DFT results

Q: What does B3LYP give for NaSr2Ta3O10 (space group P4/mmm) (on the lattice of NaCa2Ta3O10)?
A: The calculated lowest direct band-gap energy E_dir is 4.149 eV.

Experimentally, unstrained GaN (wurtzite, P63mc) has a band gap of 3.4 eV (at Γ).
Q: What does GW (G0W0@PBE) give for GaN (+1% biaxial strain in the (0001) plane)?
A: The calculated lowest direct band-gap energy E_dir is 2.661 eV.